First-principles data

[r2SCAN meta-GGA] NbSi [Pnma, No. 62]: computed band gap = 0.00 eV
[HSE06 hybrid DFT] Ca2Zn2P2Te [R-3m, No. 166]: computed band gap = 1.42 eV
[r²SCAN+U] SrCoGe2O6 [C2/c, No. 15]: computed band gap = 2.77 eV
[DFT (PBE)] Zr3InN [Pm-3m, No. 221]: computed band gap = 0.00 eV
[HSE06 hybrid DFT] KNbCl6 [P-4n2, No. 118]: computed band gap = 3.27 eV
[r2SCAN meta-GGA] Ni2Si [P-62m, No. 189], treated as non-magnetic: computed band gap = 0.00 eV; vs expt.: Ni2Si (Pnma): band gap = 0 eV (metallic, no gap)
[HSE06 hybrid DFT] Mg2TiO4 [Pbam, No. 55]: computed band gap = 4.24 eV
[r2SCAN meta-GGA] La3MgBi5 [P6_3/mcm, No. 193]: computed band gap = 0.00 eV